Calculated properties

At the RPBE//r²SCAN+rVV10 level, the ligand transfer F* + SiCl4 → Cl* + SiFCl3, which hands Cl to a top Al atom (originally bonded to 5 F) on α-AlF$_{3}$(11$\bar{2}$0) surface (in-plane supercell area: 1.39 nm2) (remark: not checked against measurements) shows an E$_{ads}$ of the reactant prior to reaction (more negative = stronger binding) of 0.39 eV, a reaction energy from the separated reactants to the separated products of -0.09 eV, an E(adsorbed products) − E(separated reactants) of 0.47 eV and an E$_{des}$(product) of -0.56 eV.
At the ωB97M(2) with measured sublimation enthalpies level, the reaction Ru(PhEt)(chd)(g) + 35/4 O2(g) → Ru(s) + C6H6(g) + 8 CO2(g) + 9/2 H2(g) + 3/2 H2O(g) (PhEt: ethylbenzene, chd: 1,3-cyclohexadiene) (remark: the same calculation in ωB97M-V missed its lab check) shows a Δ$_{r}$H(298 K) of -36.40 eV.
At the optB88-vdW//rev-vdW-DF2 level, the reaction SiH2F* → SiHF* + H* on Si-terminated HfSi(210) (axes b < c < a) (remark: the same calculation in rev-vdW-DF2 missed its lab check) shows a forward activation barrier from the adsorbed reactant of 0.29 eV.
According to LC-ωPBE, Si_db (back-bonded to two Si and one Ge) in the vicinity of the interface of a nitrided SiO$_{2}$ film on Si$_{0.75}$Ge$_{0.25}$(110) pseudomorphic to Si (0.6 Å into the Si0.75Ge0.25 from interface 1, total charge 0, reaction: Si• + H2 → Si-H + H) (remark: one path at one site in one model; an end point may not be fully relaxed; the same calculation in HSE06 missed its lab check) has an asymptotic reaction energy (separated reactants to separated products) of 0.96 eV.
According to r²SCAN on HSE06 geometries, the aluminum-aluminum pair (Al$_{\mathrm{Ge}}$–Al$_{\mathrm{Ge}}$) in quartz-type germanium dioxide (charge state -1, total spin 1/2, approximate point group C1) has a N↑ − N↓ summed over all Al atoms of -0.02 electrons, a N↑ − N↓ summed over all Ge atoms of 0.00 electrons and a N↑ − N↓ summed over all O atoms of 1.02 electrons.
According to rev-vdW-DF2, the band of the skeletal bend at CH bonded to two C and Hf (the 2nd highest in wavenumber of 3 such; 2 modes per cell) at the reacting site after the step Si-H* + Hf(MeCp)2Me(OMe) → Si-Hf(MeCp)2(OMe)* + CH4 on H-passivated Si(100)-2×1 surface made up of H–Si–Si–H dimers (slab model with a cell area of 1.2 nm²) (remark: not checked against measurements; the product may have lower forms) has an IR intensity per cell with the field normal to the surface of 0.2 km/mol.
According to ωB97X-D3(BJ), the gas-phase reaction Ta(CH$_{3}$O)$_{2}$(NH$_{2}$)$_{3}$ + NH$_{3}$ → Ta(CH$_{3}$O)(NH$_{2}$)$_{4}$ + CH$_{3}$OH has a R_Ta–O (reacting bond in reactant 1) of 1.89 angstrom, a Mayer bond order of the reacting Ta-O bond in the first reactant of 1.10, a Hirshfeld partial charge on the Ta atom of the first reactant of 0.76 e, a reacting H-N bond distance in reactant 2 of 1.01 angstrom and a Mayer bond order (MBO) of the reactive H–N bond in the second reactant of 1.00.
At the RPBE on r²SCAN geometries level, the recoil ejection of O from the surface of hydroxylated anatase TiO2(001), with 4.7 terminal OH per nm² (O bonded to 2 Ti atoms of the slab and 1.62 Å lower than the highest atom, initial velocity along the outward normal, 1.28 nm² supercell, T = 0 K) (remark: not checked against measurements) shows a neutral O removal energy at frozen geometry of 8.31 eV.
According to rev-vdW-DF2, the band of the antisymmetric Si-C stretch of CH3 bonded to Si (mixed with the rock of CH3 bonded to Si; one mode per cell) at the reacting site after the step O-H* + SiMe2(NMe2)2 → O-SiMe2(NMe2)* + HNMe2 on α-Al$_{2}$O$_{3}$(0001) (hydroxylated, bridging OH: 15.3 nm⁻²) (slab model with a cell area of 1.4 nm²) (remark: the product may have lower forms) has an average length of the stretching bonds of 1.885 angstrom.
According to ωB97M-V//ωB97X-D3(BJ), gaseous Cr(C2H4)(CO)5 (name: pentacarbonyl(ethylene)chromium) (remark: not checked against measurements; far from the other functionals; the double hybrid and the other functionals disagree) has an adiabatic ionization energy of 7.19 eV.
At the r2SCAN meta-GGA level, a nitrogen-on-oxygen substitution (N$_{\mathrm{O}}$) in magnesium oxide (MgO) (M$_{tot}$ = 0 μ_B at q = +3, M$_{tot}$ = 1 μ_B at q = +2) (remark: it has rearranged away from the named sites; the spin is unsure; one charge is never the lowest (negative U); one charge would lose its carrier to a band; such energies were too low in their lab check) shows a vertical emission energy for radiative capture of an electron by the defect in charge state +3 of 1.83 eV and a vertical absorption energy for exciting a valence band electron to the defect at charge +3 of 3.86 eV.
At the harmonic transition-state theory on rev-vdW-DF2 level, the reaction Zr(CH3NCH2)(N(CH3)2)2(Cp)* → Zr(N(CH3)2)2(Cp)* + CH3NCH2* on Al-terminated D023-ZrAl3(110) (remark: this method missed its lab check on barriers) shows a log10 of the forward rate constant in s⁻¹ at 200 °C of 5.6, a log10 of the forward rate constant in s⁻¹ at 300 °C of 6.8, a log10 of the forward rate constant in s⁻¹ at 400 °C of 7.6 and a lg(k$_{rev}$/s⁻¹) at 300 °C, site-normalised, unit coverages of 1.9.
According to r²SCAN on HSE06 geometries, a vacancy of O in InGaZnO4 (P2/m) (Ga and Zn ordered in rows, charge +1, spin 1/2, on the O site with 3 In and 1 Zn at a mean 2.12 Å, about Cs symmetry, nucleus: O with 2 Ga at 1.90 Å and 1 Zn at 1.94 Å, 3.21 Å from the atom with the most spin) (remark: this charge is never the stable one) has a ¹⁷O C$_{Q}$ of 5.51 MHz and a Voronoi spin population of the atom of 0.026 electrons.
At the PBEsol on HSE06 geometries level, a beryllium-on-silicon substitution neighboring a vanadium-on-silicon substitution in 4H-silicon carbide (4H polytype, charge 0, spin 1/2, on the hexagonal site of Si and the quasi-cubic site of Si, about C1 symmetry, nucleus: C with 3 Si at 1.86 Å, with the most spin) shows an isotropic ¹³C hyperfine coupling constant of 43.1 MHz, a ¹³C anisotropic hyperfine parameter b (A∥ = a + 2b) of 37.1 MHz and a Voronoi spin population of the atom of 0.405 electrons.
According to transition-state theory on HSE06-D3(BJ)//r²SCAN+rVV10, the reaction B-O-H* + Ti(OMe)4 → B-O-Ti(OMe)3* + MeOH (next cycle's ligand exchange; following O-H* + BCl3 → O-BCl2* + HCl and then O-BCl2* + H2O → O-BCl(OH)* + HCl and then O-BCl(OH)* + H2O → O-B(OH)2* + HCl; the grafted B is bonded to one O of the surface) on α-cristobalite SiO$_{2}$(101) at a hydroxyl coverage of 4.9 nm⁻² (one OH per silanol Si) (computational cell spanning 1.63 nm^2) (remark: r2SCAN+rVV10 missed its lab check on barriers; the products lie above the transition state) has a log_10 k(100 °C) for barrier crossing by the adsorbed reactant (k in s⁻¹) of 5.7, a log_10 k(200 °C) for barrier crossing by the adsorbed reactant (k in s⁻¹) of 7.1, a log_10 k(300 °C) for barrier crossing by the adsorbed reactant (k in s⁻¹) of 8.1 and a log_10 k(400 °C) for barrier crossing by the adsorbed reactant (k in s⁻¹) of 8.7.
At the r²SCAN+rVV10//rev-vdW-DF2 level, SiH$_{2}$I$_{2}$ on the Si-terminated (10$\bar{1}$2) surface of NbSi$_{2}$ precovered with 5.2 I/nm² (periodic surface cell of 1.53 square nanometres) (remark: the same calculation in rev-vdW-DF2 missed its lab check on clean surfaces; the surface itself rearranges) shows an adsorbate binding energy (negative = attractive) of -0.71 eV.
At the harmonic transition-state theory on r²SCAN+rVV10//rev-vdW-DF2 level, the elementary step SiH$_{3}$Cl* → SiH$_{2}$Cl* + H* on the Si-terminated (110) surface of Mo$_{3}$Si at a preadsorbed Si coverage of 8.9 nm⁻² (periodic surface cell of 1.35 square nanometres) (remark: the same calculation in rev-vdW-DF2 missed its lab check on clean surfaces' barriers) shows a log10 of the forward rate constant in s⁻¹ at 200 °C of 8.0, a log10 of the forward rate constant in s⁻¹ at 300 °C of 8.5, a log10 of the forward rate constant in s⁻¹ at 400 °C of 8.9, a lg(k$_{rev}$/s⁻¹) at 300 °C, site-normalised, unit coverages of 0.8 and a log10 of the reactive sticking coefficient at 300 °C of -3.2.
According to r²SCAN on HSE06 geometries, the oxygen-silicon pair (O$_{\mathrm{N}}$–Si$_{\mathrm{B}}$) in h-boron nitride (P6$_{3}$/mmc, #194) (at the measured lattice, charge +1, spin 1/2, about Cs symmetry, nucleus: Si with 2 N at 1.68 Å and 1 O at 1.75 Å, part of the defect and with the most spin) (remark: the isotropic part lacks core polarization) has a ²⁹Si isotropic hf coupling (A$_{xx}$ + A$_{yy}$ + A$_{zz}$)/3 of -1114 MHz and an anisotropic ²⁹Si hyperfine constant b (A∥ = a + 2b) of -62.0 MHz.
At the r2SCAN meta-GGA level, rhodium hopping between interstitial positions in cubic niobium (Nb) (Im$\bar{3}$m, #229) shows a Bader charge of Rh in the lowest-energy configuration of -1.51 e, a m_Rh, lowest-energy state of 0 Bohr magnetons, a ΔV$_{rel}$ (ground state) of 23.1 Å^3 and a minimum Rh-Nb distance in the ground state of 2.32 angstrom.
According to HISS, an aluminum-on-nitrogen antisite defect (Al$_{\mathrm{N}}$) in aluminum nitride (AlN) (overall spin moment 1 μB when the defect charge is +3, 0 μB when it is +2, metastable arrangement when it is +2) (remark: one charge is never the lowest (negative U)) has an offset ΔQ of the potential energy curve minima for charge states +3 and +2 of 1.75 amu^½ Å and a maximum atomic displacement between charge states +3 and +2 of 0.17 angstrom.
According to r2SCAN meta-GGA, chlorine at an interstitial site (Cl$_{\mathrm{i}}$) in cubic rhodium silicide (RhSi) (P2$_{1}$3, #198) (remark: another form may be the real one) has a Bader net charge of the chlorine atom forming the defect of -0.81 e.
According to rev-vdW-DF2//r²SCAN+rVV10, the reaction NH2* → NH* + H* (ligand's decomposition on a metal; following NH3 → NH2* + H) on clean (111) surface of Cu (0.88 nm² simulation cell) (remark: not checked against measurements) has a reaction energy of 0.57 eV and a reaction energy for forming the product at the most favourable site found of 0.48 eV.
At the r²SCAN + T-matrix and Boltzmann transport level, a carbon-on-oxygen substitution (C$_{\mathrm{O}}$) in zinc oxide (ZnO) (orientationally averaged, +4 charge state, C displaced on relaxation into an interstitial–vacancy-like pair, without phonon–carrier scattering) (remark: this method missed its lab check on dopants that give free carriers; the defect's scattering is probably a little low; rough, as it's largely extrapolated to long waves; rough, as an atom is too loosely held to be harmonic) shows a phonon heat conductivity for 1 × 10²¹ defects per cubic centimeter at room temperature of 3.24 W/(m·K).
At the r²SCAN with semicore states level, a Zn atom (bonded to 4 O at 1.93 to 2.14 Å) in a-InZnO (In:Zn = 1:3) (quenched structure 7, no defects) (remark: such values missed their lab check; a learned potential made the glass) shows a ⁶⁷Zn quadrupolar coupling constant C_Q of 21.8 MHz.
According to PBEsol on HSE06 geometries, the antimony-vacancy pair (Sb$_{\mathrm{Sn}}$–V$_{\mathrm{Sn}}$) in rutile tin dioxide (charge -2, spin 1/2, about C1 symmetry, nucleus: O with 3 Sn at 2.07 to 2.09 Å, 2.62 Å from the atom with the most spin) (remark: not fully relaxed) has a Fermi contact hyperfine coupling a$_{iso}$ of ¹⁷O of -8.54 MHz, a ¹⁷O dipolar hyperfine coupling T (A∥ = a$_{iso}$ + 2T) of -18.3 MHz, a ¹⁷O C$_{Q}$ of 4.85 MHz and a Voronoi spin population of the atom of 0.112 electrons.
At the PBEsol ΔSCF on r²SCAN+rVV10 geometries level, an F atom (bonded to C, and to Ti of the surface) of intact adsorbed octafluorocyclobutane on bare C54-TiSi2(001) (coverage 0.64 per nm²) (remark: not checked against measurements; the thin slab distorts; the surface is metastable, as it has a lower form; at best metastable, as a reacted form is lower) shows a F 1s BE shift (after adding the work function of the surface without adsorbates, reference: F attached to C in C$_{4}$F$_{8}$ vapor) of -2.31 eV.
At the r²SCAN+rVV10 level, an N atom (bonded to 2 C and Hf, and to Hf of the surface) of intact adsorbed Hf(NMe2)4 on aminated monoclinic HfO$_{2}$(001) (bridging NH$_{2}$: 3.8 nm⁻², bridging OH: 3.8 nm⁻²) (adsorption density 0.95 nm⁻²) (remark: the surface is metastable, as it has a lower form; at best metastable, as a reacted form is lower) shows a length of the N–C bond of 1.47 angstrom, a length of the N–Hf bond of 2.40 angstrom, an adsorbate–substrate bond distance d(N–Hf) of 2.39 angstrom and a height z (z = 0 at the top heavy atom of the adsorbate-free surface) of 1.1 angstrom.
At the r²SCAN on HSE06 geometries level, the chlorine-nitrogen pair (Cl$_{\mathrm{O}}$–N$_{\mathrm{O}}$) in m-zirconia (charge +1, spin 1/2, on the O site with 3 Zr at a mean 2.09 Å and the O site with 3 Zr at a mean 2.09 Å, about C1 symmetry, nucleus: O with 4 Zr at 2.19 to 2.31 Å, 2.89 Å from the atom with the most spin) (remark: this charge is never the stable one) shows a ¹⁷O C$_{Q}$ of 0.82 MHz and a Voronoi spin population of the atom of 0.018 electrons.
According to PBEsol on HSE06 geometries, the hafnium-fluorine pair (Hf$_{\mathrm{In}}$–F$_{\mathrm{i}}$) in bixbyite indium oxide (Ia$\bar{3}$, #206) (charge +1, spin 1/2, on the In site with 6 O at a mean 2.19 Å, about C1 symmetry, nucleus: In with 6 O at 2.09 to 2.23 Å, 2.13 Å from the atom with the most spin) (remark: a lower, rearranged state exists) has an e²Qq/h of ¹¹⁵In of 129 MHz and a Voronoi spin population of the atom of -0.004 electrons.
According to PBE0-D3(BJ)//ωB97X-D3(BJ), the gas-phase ligand exchange Ni(Me-amd)2 + BH3 → NiH(Me-amd) + BH2N(C(CH3)(NCH3))(CH3) (Me-amd: N,N'-dimethylacetamidinate) (remark: not checked against measurements) has an enthalpy change from reactants to products at 298 K of -20.6 kJ/mol.
At the LAK ΔSCF on r²SCAN geometries level, an O atom (bonded to 2 Hf at 2.05 to 2.30 Å and 2 Zr at 2.10 to 2.46 Å; 2.5 Å from the defect's centre; 4.1 Å into the orthorhombic Hf0.5Zr0.5O2 from the electrode's outer plane that the polarization points away from) at an O vacancy (4.0 Å into the orthorhombic Hf0.5Zr0.5O2 from the electrode's outer plane that the polarization points away from) in a stack of orthorhombic-phase Hf$_{0.5}$Zr$_{0.5}$O$_{2}$ with TiN(111) top and bottom electrodes and 5.6 O atoms added per nm² (remark: atoms' shifts narrowly missed their lab check; one small model of the interface; the oxide has a head-to-head domain wall; the shift's zero is unsure by a few tenths of an eV) shows a ΔE$_{B}$(O 1s) relative to the mean defect-free o-Hf$_{0.5}$Zr$_{0.5}$O$_{2}$ line at 3–5.5 Å from the metal of -0.36 eV.
At the r²SCAN+rVV10 level, perovskite SrTiO3 with 6 Nd for Sr and 6 Al for Ti in 8 formula units (one quasi-random cell, stress-free, space group Amm2) (remark: not checked against measurements; 4f levels left out) shows a normalized projection of the VBM onto O atoms of 0.95, a Ti contribution to the conduction band minimum of 0.83 and an O contribution to the conduction band minimum of 0.14.